According to PBEsol, Hg2SnGeSb3P [P1, no. 1] (constrained to the Hg2SnGeAs3P lattice) has a density of states within about 0.2 eV of the Fermi level of 0.078 states/eV per atom.

At the SCAN level, Cd3SbBr3 [Pm-3m] (-3.6% biaxial strain in the (111) plane) shows a density of states within about 0.2 eV of the Fermi level of 0.137 states/eV per atom, an energy relative to the unstrained cell of 18.89 meV/atom and a mean in-plane stress, positive in tension of -2.448 GPa.

At the HSE12s level, TiNi6Ga [P4/mmm] (+3.6% shear strain between [100] and [001]) shows a density of states within about 0.2 eV of the Fermi level of 0.444 states/eV per atom, an energy relative to the unstrained cell of 5.634 meV/atom and a shear stress of 4.534 GPa.

According to vdW-DF3-opt1, Ag2CuAu2 [I4mm, no. 107] (remark: doubtful) has a density of states within about 0.2 eV of the Fermi level of 0.257 states/eV per atom.

At the LDA level, PuIr3B2 [P6/mmm, no. 191] ((0001) plane strained biaxially by +0.8%) shows a density of states within about 0.2 eV of the Fermi level of 1.190 states/eV per atom, a spin polarisation near the Fermi level of 91.39 % and a largest spin moment on one atom of 4.797 μB.

At the BLYP level, A15 V3Ge [Pm-3n] (+1.5% uniaxial strain along [110], other dimensions held) shows a density of states within about 0.2 eV of the Fermi level of 1.590 states/eV per atom.

According to LDA, V2MoSn [Ama2] has a density of states within about 0.2 eV of the Fermi level of 0.689 states/eV per atom.

According to SCAN, Y2AuMg [Fm-3m] (+2% biaxial strain in the (111) plane, other dimensions held) has a density of states within about 0.2 eV of the Fermi level of 0.701 states/eV per atom and a mean Fermi velocity of 4.139 10⁵ m/s.